Compound, Symmetry, Method, Remark, Energy relative to the Amm2 order [meV/atom]
Hf3ZrN2, No. 9, GGA-PBEsol, doubtful: it includes the strain energy of another functional's geometry, -0.132